formula, symmetry, method, result
Ti6CoBi2, "P-62m, no. 189", r²SCAN, magnitude of the Co spin magnetic moment with spin-orbit coupling 0.66 Bohr magnetons
Np(SO4)2, "C2/m, no. 12", r2SCAN+U, magnitude of the Np spin magnetic moment with spin-orbit coupling 2.58 Bohr magnetons; spin contribution to the total magnetic moment with SOC 2.88 μB per formula unit